Computed values

[LAK ΔSCF on r2SCAN geometries] amorphous In-Ga oxide (In:Ga = 1:2), defect-free, quenched sample 8 (remark: such values missed their lab check; a learned potential made the glass): change in the mean O 1s − In 3d binding energy difference relative to crystalline In₂O₃ = 0.22 eV, Δ[E_B(O 1s) − E_B(Ga 2p)] (mean binding energies, relative to crystalline β-Ga₂O₃) = -0.07 eV
[HSE06 ΔSCF on r2SCAN geometries] a-InGaZnO (In:Ga:Zn = 3:2:1), pristine, quenched model 3 (remark: such values missed their lab check; a learned potential made the glass): change in the mean O 1s − In 3d binding energy difference relative to crystalline In₂O₃ = 0.10 eV, Δ[E_B(O 1s) − E_B(Ga 2p)] (mean binding energies, relative to crystalline β-Ga₂O₃) = -0.38 eV, change in the mean O 1s − Zn 2p binding energy difference relative to crystalline ZnO = -0.28 eV
[r2SCAN ΔSCF] amorphous In-Ga-Zn oxide (In:Ga:Zn = 3:1:1), defect-free, quenched sample 8 (remark: such values missed their lab check; a learned potential made the glass): change in the mean O 1s − In 3d binding energy difference relative to crystalline In₂O₃ = -0.01 eV, Δ[E_B(O 1s) − E_B(Ga 2p)] (mean binding energies, relative to crystalline β-Ga₂O₃) = -0.43 eV, change in the mean O 1s − Zn 2p binding energy difference relative to crystalline ZnO = -0.39 eV
[LAK ΔSCF on r2SCAN geometries] amorphous form of In₂O₃, defects: none (remark: such values missed their lab check; a learned potential made the glass): change in the average core-level binding-energy difference O 1s minus In 3d from crystalline In₂O₃, average of 7 quenched samples = -0.12 eV, change in the mean O 1s − In 3d binding-energy difference relative to crystalline In₂O₃, lowest of 7 quenched samples = -0.15 eV, change in the average core-level binding-energy difference O 1s minus In 3d from crystalline In₂O₃, maximum among 7 quenched samples = -0.10 eV, 1σ variation of the shift in mean ΔBE(O 1s − In 3d) across 7 quenched models = 0.02 eV